Calculated properties

* In2Te (space group P-3m1): r²SCAN+rVV10 G 18 GPa, Young's modulus 45 GPa
* Cr3Rh7 (space group C2/m): r2SCAN G 126 GPa, Young's modulus 318 GPa
* MgMn2O(PO4)2 (space group Pnma): r²SCAN+U G 37 GPa, Young's modulus 94 GPa
* Ba3Si2As4 (space group C2/c): r2SCAN G 25 GPa, Young's modulus 62 GPa
* Cd2Zn2Te3Se (space group C2): r²SCAN+rVV10 G 19 GPa, Young's modulus 51 GPa
* 1T'-molybdenum ditelluride: r²SCAN+rVV10 G 17 GPa, Young's modulus 45 GPa
* YNb2O6 (space group C2/m): r2SCAN G 58 GPa, Young's modulus 151 GPa
* K2MoF5 (space group C2/c): r²SCAN+U G 14 GPa, Young's modulus 38 GPa
* ordered MgTe0.6Se0.4 (space group I-4m2): r2SCAN G 15 GPa, Young's modulus 40 GPa
* LuCu4Al7O16 (space group P2/m): r²SCAN+U G 77 GPa, Young's modulus 203 GPa
* Al2SiTe (space group I-42d): r2SCAN G 33 GPa, Young's modulus 83 GPa
* Sc3InO2 (space group Pmmn): r2SCAN G 31 GPa, Young's modulus 82 GPa
* Mn10Ge3Si3 (space group P-62m): r2SCAN G 76 GPa, Young's modulus 192 GPa
* InAl2As3 (space group Cc): r²SCAN+rVV10 G 39 GPa, Young's modulus 98 GPa
* Ti4Rh3 (space group I4/mmm): r2SCAN G 37 GPa, Young's modulus 105 GPa
* tungsten digermanide (space group P6222): r2SCAN G 109 GPa, Young's modulus 274 GPa